Calculated properties

| crystal | method | remark | result |
|---|---|---|---|
| tantalum nitride (11-20) [P-6m2]/vanadium aluminum carbide (0001) [P6$_{3}$/mmc] | r2SCAN+rVV10 | - | work of separation 4.90 J/m²; shortest distance across 2.10 Å; contact potential -0.28 eV |
| cadmium telluride (100) [F-43m]/CuNbO$_{3}$(110) [C2/m] | r2SCAN+rVV10 | - | work of separation 0.60 J/m²; shortest distance across 2.28 Å; interface dipole -0.60 eV |
| Pm-3m TmAu(110) on R3m NiS(11-20) | r2SCAN+rVV10 | - | work of separation 2.73 J/m²; shortest distance across 2.59 Å; contact potential -1.99 eV |
| strontium orthovanadate (01-12) [R-3m]/lanthanum aluminate (10-14) [R-3c] | r2SCAN+rVV10 | - | work of separation 1.49 J/m²; shortest distance across 2.04 Å; interface dipole -1.13 eV |
| trititanium aluminide (10-10) [P6$_{3}$/mmc]/chromium nitride (100) [Fm-3m] | r2SCAN+rVV10 | this method failed a lab check: work of separation | work of separation 3.92 J/m² |
| aluminum phosphide (110) [F-43m]/zinc silicon arsenide (110) [I-42d] | r2SCAN+rVV10 | - | work of separation 2.00 J/m²; shortest distance across 2.29 Å; interface dipole -0.11 eV |
| titanium nitride (001) bonded to wurtzite-structured gallium nitride (10−10) | r2SCAN+rVV10 | this method failed its lab check | work of separation 1.34 J/m²; work of adhesion (at most twice the metal's surface energy) 1.34 J/m²; contact angle 104 degrees |
| strontium fluoride (110) [Fm-3m]/indium phosphide (110) [F-43m] | r2SCAN+rVV10 | - | work of separation 0.76 J/m²; shortest distance across 2.24 Å; interface dipole -2.03 eV |
| ruthenium diantimonide (110) [Pnnm]/lanthanum scandate (100) [Pnma] | r2SCAN+rVV10 | - | work of separation 0.65 J/m²; shortest distance across 2.12 Å; interface dipole 0.93 eV |
| Gd$_{3}$NbO$_{7}$(100) [Cmcm]/calcium fluoride (110) [Fm-3m] | r2SCAN+rVV10 | - | work of separation 1.25 J/m²; shortest distance across 2.16 Å; interface dipole -0.28 eV |
| silver indium selenide (101) [I-42d]/silver aluminum telluride (101) [I-42d], fit 2 | r2SCAN+rVV10 | - | work of separation 0.97 J/m²; shortest distance across 2.40 Å; interface dipole 0.00 eV |
| Fm-3m Mg2Sn(111) on C2/c Nb2O5(100) | r2SCAN+rVV10 | - | work of separation 0.97 J/m²; shortest distance across 2.01 Å; interface dipole -1.26 eV |
| F-43m TaRuSb(100) on I4/mmm Sr2TiO4(001) | r2SCAN+rVV10 | - | work of separation 0.97 J/m²; shortest distance across 2.07 Å; interface dipole 1.95 eV |
| Ga$_{2}$AsP(100) [P-4m2] [zincblende (110)]/lanthanum oxyfluoride (100) [P4/nmm] | r2SCAN+rVV10 | - | work of separation 1.52 J/m²; shortest distance across 1.91 Å; interface dipole 2.66 eV |
| zirconium silicate (110) [I4$_{1}$/amd]/sodium fluoride (100) [Fm-3m] | r2SCAN+rVV10 | - | work of separation 0.56 J/m²; shortest distance across 2.01 Å; interface dipole 1.96 eV |
| indium monosulfide (010) [Pnnm]/lanthanum oxide (0001) [P-3m1] | r2SCAN+rVV10 | - | work of separation 0.94 J/m²; shortest distance across 2.04 Å; interface dipole 1.46 eV |